Computed values

[LDA] ordered Si0.5Sn0.5 (R-3m, rhombohedral): lowest zone-center optical phonon frequency (negative if imaginary) = 62.20 cm-1
[PBEsol] NbP (P63/mmc, hexagonal): lowest zone-center optical phonon frequency (negative if imaginary) = 204.0 cm-1